NaSr3SnSe3 (space group I-43m, no. 217) by HSE06 hybrid DFT => calculated minimum direct energy gap 2.15 eV, calculated Eg (with SOC) 1.97 eV
GeIr2O6 (space group Cmmm) by r2SCAN meta-GGA => magnetic moment 0.00 μB per atom
RbCd17Zn17InSe36 (space group P1, no. 1) by HSEsol => volume 25.4 A^3/atom
Mg3B2N4 (11-1) surface (space group P2/c, no. 13) by r2SCAN meta-GGA (remark: may be polar) => surface formation energy 0.93 J/m^2
LiZnSiO3(OH) (space group P21, no. 4) by r2SCAN+D4 => magnetic moment 0.00 μB per atom
LiAlSi2N4 (space group Pbca) by HSE06 hybrid DFT => calculated band gap 4.98 eV
Zr(TeO3)2 (space group P21) by DD-r2SCANH with spin-orbit coupling => difference between the lowest direct and fundamental band gaps (E_dir − Eg) in DD-r2SCANH 0.02 eV
In17NbSb6S36 (space group Pm, no. 6) by HSEsol => magnetic moment 0.00 μB per atom